Calculated properties

Q: What does PBE give for a 2D slab of ZrPtS2Se2 (+1.5% in-plane uniaxial strain perpendicular to the shortest lattice vector) (remark: doubtful)?
A: The EA is 4.79 eV.

Task: estimate the MACE-MPA-0 (machine-learned potential) result for Co5PdNi (Cm) (+2% biaxial strain in the (001) plane).
Answer: V/N 11.9 A^3/atom

Task: estimate the PBE result for Rb2Pd3S4 (Fddd).
Answer: V/N 26.0 A^3/atom

Task: estimate the PBE result for monoclinic Er2Fe17C (C2/m).
Answer: formation energy per atom -0.05 eV atom⁻¹